Simulation summary

Formula & Symmetry & Case & Method & Remark & Result \\
\hline
orthorhombic LuScHfO5 & Cmc21, orthorhombic & neutral V_O (site 1 of 5), relative to the pure elements, supercell of 32 atoms & optPBE-vdW & doubtful: it includes the strain energy of another functional's geometry & formation energy 6.85 eV \\
orthorhombic VPd2 & Immm, orthorhombic & - & PBEsol+SOC & - & density of states within about 0.2 eV of the Fermi level 0.820 states/eV per atom \\
trigonal Hf2SnS4Se2 & P3m1, trigonal & - & HSE06+D3(BJ) & - & computed widest gap near the Fermi level 1.300 eV; computed gap between filled and empty levels 1.300 eV \\
rhombohedral Mg4Pd3Au & R-3m, rhombohedral & - & r2SCAN+D3(BJ)-ATM & - & formation energy -0.70 eV per atom \\
Ag2ZnSiS4 & Pmn21 & - & optB88-vdW & doubtful: it includes the strain energy of another functional's geometry & formation energy -0.61 eV per atom \\
trigonal Sr3NbTi2O9 & P-3m1, trigonal & neutral Ti_Sr (site 2 of 2), 30-site supercell & LDA & - & density of states within about 0.4 eV of the Fermi level 0.262 states/eV per atom \\
monoclinic Sc6GeSe2S3 & C2/m, monoclinic & Zr_Sc (site 2 of 2), site fraction 1/18 & HSE06 & doubtful: it includes the strain energy of another functional's geometry & substitution energy 0.83 eV \\
trigonal La3RhAg2In3 & P31m, trigonal & - & r²SCAN & - & density of states within about 0.4 eV of the Fermi level 0.835 states/eV per atom \\
hexagonal Mg2Ga & P-62m, hexagonal & Cd_Mg (next to 6 Ga and 6 Mg), site fraction 1/24 & GGA-PBEsol & - & density of states within about 0.4 eV of the Fermi level 0.411 states/eV per atom \\
tetragonal Sn2TeSe & P4/mmm, tetragonal & - & r²SCAN & doubtful: the cell and its end members may not have kept one structure & energy of mixing from SnTe and SnSe in the Fm-3m structure 32.21 meV/atom \\
monoclinic PtCu2Al & C2/m, monoclinic & neutral Cu_Al, relative to the pure elements, supercell of 36 atoms & r²SCAN & - & formation energy 1.06 eV \\
rhombohedral Ta4Co7Ag & R-3m, rhombohedral & neutral V_Co (next to 6 Co), relative to the pure elements, supercell of 36 atoms & BEEF-vdW & doubtful: it includes the strain energy of another functional's geometry & formation energy 2.15 eV \\
orthorhombic HfTi5In6(001) & Immm, orthorhombic & film 12.6 angstroms in thickness & GGA-PBEsol & - & density of states within about 0.2 eV of the Fermi level 0.983 states/eV per atom \\
tetragonal Ba2AgAuO4 & P4/mmm, tetragonal & - & GAM & - & volume 20.1 Å³ per atom \\
tetragonal TaW2Mo2Si10 & I4/mmm, tetragonal & - & LDA (VWN) & - & density of states within about 0.4 eV of the Fermi level 0.177 states/eV per atom \\
orthorhombic MnFe3Co(100) & Imm2, orthorhombic & film 3.6 angstroms in thickness & GGA-PBEsol & doubtful & mean distance to the nearest neighbour 2.349 Å; distance between the film's outermost nuclei 2.798 Å; shortest distance between two atoms 2.270 Å \\